InGaZnO4 with an amorphous structure, O atom (bonded to 1 In, 1 Ga and 1 Zn at 1.84 to 2.08 Å), defect-free, quenched sample 8 by HSE06 on r2SCAN geometries (remark: such values missed their lab check; a learned potential made the glass) => ¹⁷O C_Q 5.51 MHz